DFT results

| Compound | Space group | Case | Method | Remark | Result |
|---|---|---|---|---|---|
| sapphire (aluminum oxide) | - | complex of a C dopant on an Al site and a N dopant on an O site, charge -2, C1 symmetry, local vibrational mode: the only one, mainly a stretch of C-N | DFT (r2SCAN) | - | kinetic energy distribution (KED) fraction for the N atom in the defect 0.50; kinetic energy distribution (KED) fraction for the C atom in the defect 0.49; vibration angle of the defect's N atom with respect to the c-axis 63 deg |
| (Y, Ta)-codoped t-ZrO2 (P42/nmc) with dopants on 12.5% and 12.5% of cation sites, respectively | - | zero stress, one Zr24Y4Ta4O64 special quasirandom structure (SQS) | DFT (LDA) | not checked against measurements | pseudocubic short-axis length 5.057 angstrom; intermediate pseudo-cubic cell parameter 5.073 angstrom; longest edge of the pseudocubic cell 5.113 angstrom |
| Al(100) slab, initially bare, with H surface coverage of 9.4 atoms per square nanometre | - | reaction 1/2 H2(g) → H(surface), surface unit cell of 1.27 nm² | rev-vdW-DF2//r2SCAN+rVV10 | r2SCAN+rVV10 missed its lab check | mean energy change of the reaction on going from zero to this coverage 0.02 eV; average reaction energy from 6.3 per nm² to this coverage 0.00 eV |
| amorphous In-Ga-Zn-O (In:Ga:Zn = 4:1:1) | - | In atom (neighbours O at 2.07, 2.11, 2.16, 2.20 and 2.46 Å; nearest metal In at 3.05 Å; 2.33 Å from the defect) at an O vacancy (charge +1; the missing O was bonded to 4 In; nearest metals In at 2.2 Å, In at 2.3 Å, In at 2.5 Å, In at 2.7 Å and Ga at 3.3 Å) | DFT (r2SCAN) | not checked against measurements; a learned potential made the glass; it may ionize in a larger cell; this method's Ga and In couplings were 30 to 70% too small in two measured radicals; the isotropic part lacks core polarization; this form is never the stable one in HSE06 | isotropic ¹¹⁵In HFCC 1289 MHz; ¹¹⁵In hyperfine interaction along the principal axis of weakest coupling 1255 MHz; principal value of A(¹¹⁵In) with the second-largest magnitude 1257 MHz; ¹¹⁵In A-tensor principal value (largest by absolute value) 1356 MHz |
| surface step MoF5* + SiI3* → MoF4* + SiFI3* on the silicon-terminated (110) face of Mo3Si | - | - | harmonic transition-state theory on RPBE//rev-vdW-DF2 | a bond is so stretched that an adsorbate may be little more than its pieces | log10(k_rev/s⁻¹) at 300 °C, per site at unit coverages -6.2 |
| pristine Mo(110) | - | reaction [C6H17N2Si]* + Mo(PhEt)2 → [C6H17N2Si]Mo(PhEt)* + PhEt (Mo(PhEt)2 = bis(ethylbenzene)molybdenum) at a full inhibitor layer of bis(dimethylamino)dimethylsilane (bound by SiMe2(NMe2)2 → SiC6H17N2* + ½ H2; 2.0 per nm²), lateral cell area 1.54 nm², under 10 Pa of gas | transition-state theory on rev-vdW-DF2//r2SCAN+rVV10 | not checked against measurements; an unconfirmed saddle; with estimated vibrations | log10[k(250 °C)/s⁻¹] for the adsorbed precursor state reacting -9.3 |
| monoclinic Hf0.5Zr0.5O2 (P21/c) with Sc on 6.25% of its metal sites, 1.56% of its O sites vacant as charge compensation and an extra 1.56% vacant without it | - | zero stress, one Hf15Zr15Sc2O62 special quasirandom structure (SQS) | DFT (PBEsol) | not checked against measurements | pseudocubic short-axis length 5.116 angstrom; intermediate pseudo-cubic cell parameter 5.181 angstrom; longest edge of the pseudocubic cell 5.280 angstrom |
| substitutional point defect Sn_B in an unsupported h-BN monolayer | - | - | r2SCAN+rVV10 | such values missed their lab check | acceptor ionization energy (0/-) 2.01 eV; vacuum-referenced (0/-1) charge transition level -4.03 eV |
| hexagonal InN (indium(III) nitride) | P63mc, No. 186 | Mg_In at the (10-10) IDB* inversion domain boundary, q = -1 | DFT (r2SCAN) | - | net atomic charge of Mg from Bader analysis, site nearest the fault plane 1.70 e; distance between magnesium and its closest atom, for Mg on the site nearest the fault plane 2.091 angstrom; Bader charge on Mg in the bulk-like region far from the fault 1.70 e; shortest interatomic distance to Mg at a site far from the fault 2.107 angstrom |
| single O2 molecule in an interstitial position in amorphous 5:1 In-Zn oxide | - | next to a void, where at charge 0 it settles as triplet-state O2, both O atoms lacking metal bonds, Fermi level at the bottom of the conduction band, O2 gas as the reference state | DD-PBE0 | a learned potential made the glass; not checked against measurements, and a related check on crystals missed; without dispersion; one site in one model | E_f (q = 0) 1.28 eV; E_f (q = -2) -0.20 eV |
| the reaction OH* → H* + O* on Rh(111) | - | - | RPBE//rev-vdW-DF2 | not checked against measurements | reaction energy with each species adsorbed separately -0.30 eV |
| the gas-phase dissociation As2H4 → AsH2AsH + H | - | parent molecule: diarsane | r2SCAN-D4//ωB97X-D3(BJ) | not checked against measurements | bond cleavage energy at 0 K 2.97 eV |
| perovskite modification of BaZrO3 | - | (110) film at -2% biaxial strain, space group Imma, pseudocubic axes a ≤ b | DFT (LDA) | not checked against measurements | cell parameter a 4.139 angstrom; b-axis length 4.139 angstrom; lattice parameter c 4.063 angstrom; cell volume per formula unit 69.57 Å³; mean angle subtended at a shared anion by adjacent octahedral cations 167.5 deg; max. cell-angle deviation from 90° 2.1 deg |
| isolated system of one neutral lithium atom and one neutral iridium atom | - | lowest potential curve found, separated-atom asymptote set to zero | scalar-relativistic MP2 | not checked against measurements | potential energy of interaction with the atoms 0.4 Å apart 713.7 eV; potential energy of interaction with the atoms 0.45 Å apart 509.2 eV; potential energy of interaction with the atoms 0.5 Å apart 369.9 eV; potential energy of interaction with the atoms 0.6 Å apart 205.1 eV |
| pristine Cu(111) | - | reaction Ta(NMe2)5 → Ta(NMe2)4* + NMe2* (Ta(NMe2)5 = pentakis(dimethylamido)tantalum) at a full inhibitor layer of butanethiol (bound by BuSH → C4H9S* + ½ H2; 6.1 per nm²), lateral cell area 1.48 nm², under 10 Pa of gas | transition-state theory on r2SCAN+rVV10 | not checked against measurements; a higher saddle may lie on the way; a product has no bond to the surface, and might desorb; a surface atom is drawn up, over an unknown barrier; from a constrained structure, not a true saddle; the product can fall back, so it assumes a further step that takes 1 s; with estimated vibrations | log10(r_net / s⁻¹) per site at 150 °C, competing reactions neglected -44.1; log10(r_net / s⁻¹) per site at 250 °C, competing reactions neglected -38.5; log10(r_net / s⁻¹) per site at 350 °C, competing reactions neglected -34.7 |
| gas-phase dissociative ionization e⁻ + Ti(NH2)3(NMe2) → Ti(NH2)3⁺ + NMe2 + 2 e⁻ | - | - | r2SCAN-D4//ωB97X-D3(BJ) | not checked against measurements | E_th (thermochemical, 0 K) 9.37 eV |